{"compound": "amorphous InGaZnO4 generated with a cooling rate of 3 K/ps", "system": "Ga atom (bonded to 4 O; 2.99 Å from the defect) at an O vacancy holding one H (charge -1; as H on metal; the missing O was bonded to 2 Ga and 1 Zn; nearest metals Ga at 1.6 Å, Zn at 1.7 Å, Ga at 2.1 Å, Ga at 3.1 Å and Zn at 3.5 Å)", "method": "DFT (r2SCAN)", "remark": "not checked against measurements; a learned potential made the glass; it may ionize in a larger cell; metals trap two of the electrons, and in HSE06 such forms are almost never as stable as charge +1; without the cell's charged background, about 0.2 eV higher per unit of positive charge; with the core hole its sign may differ", "Ga 1s XPS binding energy shift (initial-state approximation) referenced to the mean of all Ga sites in the defect-free film [eV]": 0.03, "initial-state ΔBE(Ga 1s) vs. the same atom without the defect [eV]": 0.03}